DFT-PBEsol gives Mo (molybdenum) (Im-3m) ([210] tensile deformation with full transverse and shear relaxation) a Cauchy stress at 12.5% tensile strain of 26.2 GPa and a Cauchy stress at 15% tensile strain of 25.5 GPa. HSE06 ΔSCF on r²SCAN+rVV10 geometries gives a surface Ga atom (bonded to 4 O, and to N of the adsorbate; 0.8 Å below the adsorbate-free surface's top heavy atom) beside intact adsorbed Zr(NMe2)4 on a-InGaZnO₄ (6.9 OH/nm²) (adsorbed at an areal density of 0.86/nm²) (remark: its lab check passed, but had no case like this; one small patch, and a learned potential made the glass; the surface is metastable, as it has a lower form; its calibration, in a metal, may not carry over; at best metastable, as a reacted form is lower) a Ga 2p3/2 core-electron binding energy (CEBE) from the adsorbate-free substrate's vacuum level on a scale anchored to one measured line of 1121.88 eV. DFT-HSE06 predicts that Tc_Si in alpha-quartz silicon(IV) oxide (lowest-energy configuration for each charge state) (remark: the supercell may bias an open shell's anisotropy; not checked against measurements) has a lowest of the three principal elastic dipole components, charge -1, Fermi level pinned to the VBM (positive = lattice dilation) of 0.3 eV, a middle of the three eigenvalues of the elastic dipole P, charge state q = -1, Fermi level pinned at the VBM, P > 0 for expansion of 5.4 eV and a largest eigenvalue of the defect force-dipole tensor at charge -1, with the Fermi level at the valence band edge (positive when the defect expands the lattice) of 14.3 eV. scalar-relativistic r²SCAN predicts that the Tc + In system (two neutral atoms in free space) (lowest state found, repulsive part of V(R), classical collision of moving In with stationary Tc, lab-frame projectile energy) (remark: not checked against measurements) has a Sn(E = 217 eV) of 564 eV Å², a Sn(E = 652 eV) of 1070 eV Å², a Sn(E = 2173 eV) of 2000 eV Å² and a Sn(E = 6518 eV) of 3300 eV Å². optB88-vdW//r²SCAN+rVV10 gives the reaction [C2H3O2]* + HfI4 → I* + [C2H3O2]HfI3* at a full inhibitor layer of acetic acid (bound by AcOH → C2H3O2* + ½ H2; 7.6 per nm²) on clean Ru(0001) surface (A = 1.57 nm² per cell) (remark: not checked against measurements; a chelated product may be lower; a product has no bond to the surface, and might desorb) an energy change of reaction from isolated reactants to adsorbed products of -1.51 eV. ωB97X-D3(BJ) predicts that gaseous IrCp(C2H4)2⁻ (doublet, anion of: (cyclopentadienyl)bis(ethylene)iridium) (remark: the ion is at best metastable) has a zero-point vibrational energy (ZPVE) of 5.148 eV. rev-vdW-DF2 on r²SCAN+rVV10 geometries gives one Ne atom in hydrogenated amorphous silicon carbonitride (SiCN:H) with 39% H (modelled as Si36N22C28H54) (at one cell's lowest site, centred 2.72 Å from the nearest atom of the undisturbed glass, closest contact Ne to H 2.73 Å) (remark: not checked against measurements; the glass is a bond-switching model) a solution energy (relative to the free gas, negative if bound) of -0.09 eV. binary-encounter-Bethe (BEB) theory on Hartree-Fock orbitals with an ωB97M-V threshold predicts that gaseous ZrCp(NH2)2 (name: diamido(cyclopentadienyl)zirconium) (remark: not checked against measurements; Hartree-Fock's electronic state may differ from DFT's) has a Maxwellian EII rate coefficient at kT_e = 2 eV of 1.9e-15 m³/s, a Maxwellian EII rate coefficient at kT_e = 3 eV of 9e-15 m³/s, a Maxwellian EII rate coefficient at kT_e = 5 eV of 4e-14 m³/s and a Maxwellian EII rate coefficient at kT_e = 10 eV of 1.7e-13 m³/s.